At the r2SCAN+rVV10 on rev-vdW-DF2 geometries level, an ordered monolayer of C6H6O (R-OH → RO* + ½ H2, R = phenyl) on bare Ag(111) (3.47 molecules per nm², 1 per cell) (remark: this kind of calculation missed its lab check; such changes were mostly too negative) shows a change in work function after coating (Δφ) of 0.03 eV. At the rev-vdW-DF2 level, an ordered monolayer of the sulfonic acid C6H6O3S (R-SO3H → RSO3* + ½ H2, R = phenyl) on (100) face of bare copper (3.94 molecules/nm², 2 per cell) (remark: this kind of calculation missed its lab check; such changes were mostly too negative) shows a change in work function after coating (Δφ) of -2.00 eV. At the r2SCAN+rVV10 on rev-vdW-DF2 geometries level, an ordered monolayer of the carboxylic acid C9H18O2 (R-COOH → RCOO* + ½ H2, R = octyl) on (10-10) face of bare ruthenium (3.49 molecules/nm², 2 per cell) (remark: this kind of calculation missed its lab check; such changes were mostly too negative) shows a change in work function after coating (Δφ) of -1.20 eV. According to rev-vdW-DF2, an ordered monolayer of the thiol C12H26S (R-SH → RS* + ½ H2, R = dodecyl) on bare Al(111) (4.84 molecules per nm², 1 per cell) (remark: this kind of calculation missed its lab check; such changes were mostly too negative; a thicker slab binds a little more weakly) has a change in work function after coating (Δφ) of -0.85 eV. At the r2SCAN+rVV10 on rev-vdW-DF2 geometries level, an ordered monolayer of the phosphonic acid C4H11O3P (R-PO(OH)2 → RPO3H* + ½ H2, R = butyl) on tetragonal W2N of β-Mo2N type, bare (001) surface (3.64 molecules/nm², 2 per cell) (remark: this kind of calculation missed its lab check; such changes were mostly too negative) shows a change in work function after coating (Δφ) of -1.96 eV. At the rev-vdW-DF2 level, an ordered monolayer of the phosphonic acid C6H6F9O3P (R-PO(OH)2 → RPO3H* + ½ H2, R = 1H,1H,2H,2H-perfluorohexyl) on (111) face of bare rhodium (2.3 molecules/nm², 1 per cell) (remark: this kind of calculation missed its lab check; such changes were mostly too negative) shows a change in work function after coating (Δφ) of -0.54 eV. According to optB88-vdW on rev-vdW-DF2 geometries, an ordered monolayer of the amine C12H27N (R-NH2 → RNH2*, R = dodecyl) on bare tetragonal SrTiO3(001), TiO2-ended (3.3 molecules per nm², 1 per cell) (remark: this kind of calculation missed its lab check; such changes were mostly too negative) has a work function change upon coating (vacuum level shift, no band bending) of -2.25 eV. According to optB88-vdW on rev-vdW-DF2 geometries, an ordered monolayer of the phosphonic acid C11H26NO3P (R-PO(OH)2 → RPO3H* + H*, R = 11-aminoundecyl, H* on a surface anion) on clean α-Al2O3(0001) surface (2.56 molecules/nm², 1 per cell) (remark: this kind of calculation missed its lab check; such changes were mostly too negative; protons moved, so the layer isn't quite the equation's product; includes a rearrangement of the surface) has a work function change upon coating (vacuum level shift, no band bending) of -0.12 eV.